Calculated properties

Se2 Sn3 [I4/mmm, no. 139] | rVV10 | formation energy -0.21 eV per atom
Au1 Pd2 Zn1 [I4/mmm, no. 139] | DFT (PBEsol) | volume 14.9 Å³ per atom
LuCuGa [P63/mmc] | r2SCAN meta-GGA | volume 17.9 Å³ per atom
Br1 Cl5 Cs1 Ga1 Ge1 [P1, no. 1] | DFT (PBEsol) (remark: without LO-TO splitting) | highest zone-center phonon 285 cm⁻¹
Br1 Cl3 Sr4 Te2 [Cm, no. 8] | optB88-vdW | volume 32.9 Å³ per atom
InZnF3 [Pm-3m] | vdW-DF-cx | calculated band gap 2.73 eV
Ca1 Ga4 O7 [C2/c, no. 15] | WC (remark: doubtful: it includes the strain energy of another functional's geometry) | formation energy -2.03 eV per atom
Cu2 K2 S4 Th1 [C2/m, no. 12], +1.5% biaxial strain parallel to (100) | r2SCAN+D3(BJ) | mean electronic relative permittivity 5.256 | long-wavelength refractive index (mean over directions) 2.293
Nb1 O4 Rb4 [C2/m, no. 12] | DFT (PBEsol) (remark: without LO-TO splitting) | highest zone-center phonon 702 cm⁻¹
Zr3S4Te2 [P3m1] | HSE06+D3(BJ) | bulk modulus 41 GPa
Mo3 S1 Se3 Te2 [P3m1, no. 156], lattice parameters set to Zr3SSe3Te2 values | HSE12s | calculated band gap 0.00 eV
Ge3 N8 Si2 Sn1 [R-3m, no. 166] | DFT (PBEsol) | hole mass (harmonic mean over directions) 0.672 m_e | shear modulus (Hill average) 176.5 GPa | Young's modulus (Hill average) 427.0 GPa | elastic constant C11 506.7 GPa | elastic constant C12 132.3 GPa
Sr2NiGe [R3m] | DFT (PBEsol) | resistivity times mean free path, ρλ (mean over directions) 26.65 10⁻¹⁶ Ω m² | resistivity times mean free path, ρλ (in the basal plane) 19.60 10⁻¹⁶ Ω m² | resistivity times mean free path, ρλ (along c) 95.13 10⁻¹⁶ Ω m² | Poisson's ratio (Hill average) 0.315
Al2 Ni1 Rh1 [P3m1, no. 156], lattice parameters set to NiCuAl2 values | HSE12+SOC | density of states within about 0.2 eV of the Fermi level 0.373 states/eV per atom | mean Fermi velocity 5.969 10⁵ m/s
Cl6 Cs1 Pb1 Tl1 [P312, no. 149], +1% biaxial strain parallel to (11-20) | DFT-LDA (remark: doubtful: it relaxed to a cell whose proportions differ from the given one's by over 8%) | calculated band gap 1.69 eV
Hg1 Te3 Zn2 [P3m1, no. 156], +3.6% [1-100]/[11-20] shear strain | r2SCAN meta-GGA (remark: without LO-TO splitting) | highest zone-center phonon 184 cm⁻¹
Al4 Ga1 N5 [Imm2, no. 44] | r2SCAN meta-GGA | volume 10.6 Å³ per atom
hexagonal magnesium diboride, +3% [1-100]/[11-20] shear strain | WC | lowest optical phonon at the zone centre (negative if imaginary) 339.3 cm⁻¹
Fr2KIBr2 [C2/m] | r2SCAN meta-GGA | formation energy -1.96 eV per atom
Cd4 Se5 Sn1 [I4/mmm, no. 139], [110] axis strained uniaxially by +1% | PET-MAD-S 1.6 (machine-learned potential) (remark: without LO-TO splitting) | highest zone-center phonon 166 cm⁻¹
B6AsP3Sb2 [P1] | DFT (PBEsol) | volume 13.7 Å³ per atom
Al1 Ba1 Ge1 Zn2 [Imm2, no. 44] | PET-MAD-S 1.6 (machine-learned potential) | lowest optical phonon at the zone centre (negative if imaginary) 74.46 cm⁻¹
Sn2OFBr [Cmme] | HSE06 hybrid DFT (remark: doubtful: the cell's symmetry or starting geometry may have kept it from a lower structure) | calculated band gap 2.41 eV
Ag1 Mg1 Sr4 [P4/mmm, no. 123] | AM05 | calculated band gap 0.00 eV